DFT results

SCAN0 run on tetragonal BeZnSi2Sb4 [I-4] finished: calculated band gap = 1.77 eV
HSE06 run on rhombohedral B2NAs [R3m], lattice parameters set to B2NP values finished: calculated band gap = 0.00 eV
HSE06 run on ScCu4In [F-43m], +0.8% uniaxial strain along [001] finished: calculated band gap = 0.00 eV
WC run on tetragonal TaVAl2 [P4/mmm] finished: calculated band gap = 0.00 eV
HSE03 run on cubic ScAgIn2 [Fm-3m] finished: calculated band gap = 0.00 eV
HSE06+D3(BJ) run on monoclinic diarsenic triselenide [C2/m], under uniaxial strain of -3% in the [100] direction finished: calculated band gap = 0.77 eV [experiment: unstrained As2Se3 (amorphous): optical gap 1.77 eV]
GW (G0W0 from PBE) run on tetragonal BeZnS2 [P-4m2], at a pressure of 1.5 GPa finished: calculated band gap = 4.23 eV
HISS run on rhombohedral InGa6P7 [R3m], at a pressure of 4 GPa finished: calculated band gap = 2.11 eV
HSE06 run on tetragonal perovskite lead(II) titanate, (110) plane strained biaxially by +1% finished: calculated band gap = 3.08 eV
r²SCAN run on cubic YAuAgAl [F-43m] finished: calculated band gap = 0.00 eV
HISS+SOC run on orthorhombic SnPb2SiO8 [Cmmm] finished: calculated band gap = 2.23 eV
GW (G0W0 from HSE06) run on orthorhombic gallium(II) oxide [Immm], at a pressure of 8 GPa finished: calculated band gap = 4.39 eV
HSE06 run on tetragonal Au5Pt3 [P4/mmm] finished: calculated band gap = 0.00 eV
HSE12s run on Ta2P3 [P-6m2] finished: calculated band gap = 0.00 eV
LMBJ run on monoclinic MgHg2Cl6 [C2/m] finished: calculated band gap = 3.84 eV
HSE03 run on L12 titanium trialuminide [Pm-3m], (001) plane strained biaxially by +0.5% finished: calculated band gap = 0.00 eV [experiment: unstrained TiAl3 (phase not stated): band gap 0 eV (metallic, no gap)]
LDA run on VCr3 [Immm] finished: calculated band gap = 0.00 eV
HSE06 run on tetragonal AuCuGa2Se4 [I-42m] finished: calculated band gap = 0.50 eV
rVV10 run on tetragonal Pd5CdAs [P4/mmm] finished: calculated band gap = 0.00 eV
LDA run on monoclinic Mg2Sb2S4BrCl [Cm] finished: calculated band gap = 1.88 eV
LMBJ run on rhombohedral ZnCd3Te4 [R3m] finished: calculated band gap = 1.75 eV
WC run on cubic elemental rubidium [Im-3m] finished: calculated band gap = 0.00 eV [experiment: band gap 0 eV (a metal, no gap)]
PBEsol run on monoclinic MgAuZn [Pm] finished: calculated band gap = 0.00 eV
HSEsol run on Ti4CO [P2/m], on the lattice of Zr4CO finished: calculated band gap = 0.00 eV